Task: estimate the rev-vdW-DF2//r2SCAN+rVV10 result for the etch step (*O)2SiF2 + H2O(g) → (*O)SiF2(OH) + *OH (H2O breaking the Si-O back bond) on α-quartz SiO2(0001) with 9.7 Q2 silanols (OH groups) per nm² (A = 1.44 nm² per surface cell) (remark: r2SCAN+rVV10 missed its lab check on barriers).
Answer: energy barrier from the adsorbed state 1.37 eV, transition-state energy relative to the separated reactants 0.71 eV and activation energy of the reverse reaction 0.97 eV

Q: What does r2SCAN + harmonic transition-state theory give for a Si dangling bond (backed by three Si, a centre of the Pb family) near the interface of Si4O5N2 on Si(001) (0.9 Å into the Si from interface 1, total charge 0, reaction: Si-H + H′2 → Si-H′ + HH′) (remark: one path at one site in one model; only H's modes are counted; no tunnelling; the same calculation in HSE06 missed its lab check)?
A: The forward kinetic isotope effect, kH/kD, at 125 °C is 3.2, the forward kinetic isotope effect, kH/kD, at 400 °C is 2.2, the kr,H/kr,D at 125 °C is 3.1 and the kr,H/kr,D at 400 °C is 2.2.

Q: What does CCSD(T)//ωB97X-D3(BJ) give for the SH⁻ + Sc(SH)2 fragmentation channel in DEA to gaseous Sc(SH)3 (remark: not checked against measurements)?
A: The reaction threshold energy from thermochemistry at 0 K is 1.81 eV.

Q: What does transition-state theory on RPBE//r2SCAN+rVV10 give for the etch step CF4(g) → CF2 (on 1 O) + 2 F (each on 1 Ti) (CF4 breaking its C-F bond) on clean TiO2-terminated (001) surface of tetragonal SrTiO3 (A = 1.21 nm² per surface cell) (remark: not checked against measurements)?
A: The log10(rate/s⁻¹) per free site, from the gas at 1 Torr and 25 °C is -42.7, the log10(rate/s⁻¹) per free site, from the gas at 1 Torr and 250 °C is -23.7 and the log10(rate/s⁻¹) per free site, from the gas at 1 Torr and 600 °C is -13.3.

Q: What does CCSD(T)//PBE0-D3(BJ) give for the gas-phase reaction WF4Cl2 → WF4Cl + Cl?
A: The bond dissociation enthalpy, ΔH_298 is 277.3 kJ mol⁻¹.

Task: estimate the DFT (r2SCAN) result for Ru_Si at the (011) twin boundary in C54 TiSi2 (most stable site, one solute atom per 1.13 nm², with a the shortest axis and c the longest).
Answer: distance from the Ru solute to the nearest Si atom 2.38 Å, distance from the Ru solute to the nearest Ti atom 2.53 Å, Q_Bader(Ru solute) -1.01 e and Voronoi volume VV of solute Ru 13.9 Å^3

Task: estimate the r2SCAN ΔSCF on HSE06 geometries result for an added Cl atom (bonded to 1 Si at 2.02 Å; 1.0 Å into the amorphous SiO2 from the interface) at a Si dangling bond (backed by two N and one O) with added Cl (charge 0; 0.1 Å into the amorphous SiO2 from the interface) in a stack of SiO2-covered Si3N4 (remark: atoms' shifts narrowly missed their lab check; one small model of the interface).
Answer: XPS binding energy of Cl 2p3/2 from the valence-band edge of amorphous Si3N4, with single-line calibration to experiment 198.44 eV

Task: estimate the ωB97M-V//r2SCAN+rVV10 result for adsorbed NF3 on Si(111):H with every surface Si site bearing one H (molecular adsorbate, areal density 0.87 nm⁻²) (remark: not checked against measurements; at best metastable, as a reacted form is lower in r2SCAN+rVV10).
Answer: binding energy to the surface (negative if bound) -0.15 eV